Cu4Al4PSe6Br in F-43m by DFT (PBEsol) => shear modulus 29 GPa, Young's modulus 77 GPa